First-principles data

With DFT (PBEsol), we obtain for Al substituting for C in Ge3C in P-4m2 (1 in 8) a lattice parameter a of 3.662 Å, a c lattice constant of 10.52 Å, a ⟨dNN⟩ (dopant site, 4-fold coordination) of 2.378 Å and a relative change in mean atomic volume of 4.556 %.
With r2SCAN+rVV10, we obtain for a sheet of SnGePCl in Pmn21 (1 layer) (remark: doubtful: it includes the strain energy of another functional's geometry) a formation energy from the elements of -0.27 eV atom⁻¹.
With HSE06@PBE, we obtain for gallium monosulfide in P63mc, hexagonal a calculated direct band gap of 2.509 eV. As measured, GaS (hexagonal, P63/mmc) has a smallest direct gap of 3.05 eV.
With MACE-MPA-0 (machine-learned potential), we obtain for substitutional Al on the Sn site in zirconium nickel stannide in I-4m2, tetragonal (-1% biaxial strain in the (001) plane, 1/8 doping) a ΔE_sub of 0.74 eV.